- orthorhombic Ba6 N1 (Pnma): r2SCAN+D3 atomic volume 51.6 A^3/atom
- monoclinic Al2 Ga1 Te3 (C2/m): r2SCAN+rVV10 atomic volume 31.2 A^3/atom